{"compound": "gaseous GaH(OtBu)", "system": "name: (tert-butoxo)hydridogallium", "method": "G0W0@ωB97X-D3(BJ)//ωB97X-D3(BJ)", "remark": "not checked against measurements", "binding energy of occupied level 7 (counted from the highest, with levels of like energy grouped) [eV]": 12.5, "binding energy of occupied level 8 (counted from the highest, with levels of like energy grouped) [eV]": 12.6, "binding energy of occupied level 9 (counted from the highest, with levels of like energy grouped) [eV]": 13.2, "binding energy of occupied level 10 (counted from the highest, with levels of like energy grouped) [eV]": 13.8, "binding energy of occupied level 11 (counted from the highest, with levels of like energy grouped) [eV]": 14.1, "binding energy of occupied level 12 (counted from the highest, with levels of like energy grouped) [eV]": 14.4}